Computed values

Task: estimate the r²SCAN with semicore states result for an O atom (bonded to 2 In and 1 Ga at 1.86 to 2.10 Å) in a-In–Ga–Zn–O with cation ratio In:Ga:Zn = 3:2:1 (sample 5, generated by quenching, no defect introduced) (remark: such values missed their lab check; a learned potential made the glass).
Answer: quadrupole coupling C_Q of ¹⁷O 5.31 MHz

Q: What does ωB97M-V//r²SCAN+rVV10 give for Ti(NMe2)4 adsorbed on fluorinated β-Ga2O3(010), with 2.9 terminal F and 8.7 bridging F per nm² (0.73 intact molecules per nm²) (remark: not checked against measurements; the surface is metastable, as it has a lower form)?
A: The adsorption energy (negative if bound) is -3.69 eV.

Task: estimate the LAK with a full core hole on r²SCAN geometries result for an O atom (neighbours Zn at 2.03 Å (which has 5 O), In at 2.04 Å (4 O), In at 2.13 Å (5 O); 2.52 Å from the defect) at an O vacancy (charge +2; the missing O was bonded to 3 In; nearest metals In at 2.2 Å, In at 2.3 Å, In at 2.6 Å, Ga at 3.3 Å and Zn at 3.7 Å) in low-density amorphous InGaZnO4 (4.75 g/cm³) (broadening of 1 eV, energy axis shifted so the ZnO peak matches experiment) (remark: such values missed their lab check; a learned potential made the glass; includes a lasting rearrangement of the glass).
Answer: onset of the O K-edge absorption (where the cross-section reaches 0.25 Mb) 529.98 eV, centroid of the O K-edge absorption (over 528 to 548 eV) 538.07 eV, peak energy of the O K-edge absorption (1st of 5 peaks) 530.3 eV, peak energy of the O K-edge absorption (2nd of 5 peaks) 532.2 eV, peak energy of the O K-edge absorption (3rd of 5 peaks) 533.5 eV and peak energy of the O K-edge absorption (4th of 5 peaks) 536.1 eV

Q: What does B2GP-PLYP-D3(BJ)//ωB97X-D3(BJ) give for gaseous PMe2(NiPr2) (name: (diisopropylamino)dimethylphosphine) (remark: not checked against measurements)?
A: The vertical ionization energy is 7.73 eV and the adiabatic ionization energy is 6.91 eV.